When the point defect N_{O} in sinoite (disilicon dinitride oxide) (charge +1, spin 1, about Cs symmetry, nucleus: Si with 4 N at 1.69 to 1.77 Å, 1.77 Å from the atom with the most spin, mean of 2 alike) is calculated with DD-PBE0 on HSE06 geometries (remark: HSE06, which gave the structure, may spread the hole too far; the isotropic part lacks core polarization), the isotropic ²⁹Si hyperfine coupling a is 23.3 MHz and the axial ²⁹Si hyperfine coupling b (A∥ = a + 2b) is -0.39 MHz.
We ran harmonic transition-state theory on rev-vdW-DF2 on the reaction Mo(N(CH3)2)4(NH2)* → Mo(HN(CH3)2)(N(CH3)2)3(NH)* on Mo/N-terminated β-Mo2N(001) (remark: this method missed its lab check on barriers) and found that its log10 of the forward rate constant in s⁻¹ (200 °C) is 1.1, its log10 of the forward rate constant in s⁻¹ (300 °C) is 3.1, its log10 of the forward rate constant in s⁻¹ (400 °C) is 4.5 and its log10 of the backward rate constant in s⁻¹ (300 °C) is 0.3.